First-principles data

amorphous Si87Al13 oxynitride with 76% N by r2SCAN+rVV10 (remark: a learned potential made the glass) -> specific heat capacity in the harmonic approximation at 100 K 0.175 J/g·K, specific heat capacity in the harmonic approximation at 150 K 0.328 J/g·K, specific heat capacity in the harmonic approximation at 200 K 0.470 J/g·K, specific heat capacity in the harmonic approximation at 250 K 0.594 J/g·K, specific heat capacity in the harmonic approximation at 300 K 0.700 J/g·K, specific heat capacity in the harmonic approximation at 400 K 0.858 J/g·K
amorphous Ta₁₆.₅Si₁₀.₄Ti₃.₇O₆₉.₄ by r2SCAN with HSE06's shift (remark: a learned potential made the glass) -> calculated Tauc optical gap 4.674 eV, index of refraction at 633 nm 1.921
amorphous Al₂O₃, substitutional hydrogen on the oxygen site, mean over sites by DFT-r2SCAN (remark: the same calculation in HSE06 failed its lab check; a learned potential made the glass) -> charge-state transition level (0/+1) referenced to the VBM 4.35 eV, charge-state transition level (−1/0) referenced to the VBM 3.61 eV, charge-state transition level (−1/+1) referenced to the VBM 3.98 eV
amorphous GeTeSeS (atomic ratio Ge:Te:Se:S = 41:19:18:22) by r2SCAN+rVV10 (remark: a learned potential made the glass) -> density ρ 4.385 g/cm3, elastic modulus (E) 24.491 GPa, average atomic coordination 2.813, average bond length 2.448 Å, ΔEf -0.123 eV/atom
amorphous AsSbSe (atomic ratio As:Sb:Se = 11:50:39) by r2SCAN+rVV10 (remark: a learned potential made the glass) -> optical relative permittivity ε_opt 16.5, εs 34.9
amorphous La33Ta29Ti20Ge18 oxide by r2SCAN+rVV10 (remark: a learned potential made the glass; this method failed its lab check; its conductivities tend to be low) -> thermal conductivity (Allen-Feldman, 100 K) 0.376 W/m-K, thermal conductivity (Allen-Feldman, 150 K) 0.502 W/m-K, thermal conductivity (Allen-Feldman, 200 K) 0.593 W/m-K, thermal conductivity (Allen-Feldman, 250 K) 0.658 W/m-K, thermal conductivity (Allen-Feldman, 400 K) 0.765 W/m-K, thermal conductivity (Allen-Feldman, 500 K) 0.799 W/m-K
amorphous C59H41 at 1.718 g/cm³ by r2SCAN+rVV10 (remark: a learned potential made the glass) -> P 3.3 GPa
amorphous GeSiSeS (atomic ratio Ge:Si:Se:S = 41:25:29:5) by r2SCAN+rVV10 (remark: a learned potential made the glass) -> specific heat capacity in the harmonic approximation at 100 K 0.230 J/g·K, specific heat capacity in the harmonic approximation at 150 K 0.293 J/g·K, specific heat capacity in the harmonic approximation at 200 K 0.331 J/g·K, specific heat capacity in the harmonic approximation at 250 K 0.353 J/g·K, specific heat capacity in the harmonic approximation at 300 K 0.367 J/g·K, specific heat capacity in the harmonic approximation at 400 K 0.383 J/g·K